With r²SCAN, we obtain for SnGa5Ti4 (P4/m, no. 83) an E_form of -0.45 eV/atom.
With r²SCAN, we obtain for Sn4AuK3 (Pmmn, no. 59) an E_form of -0.39 eV/atom.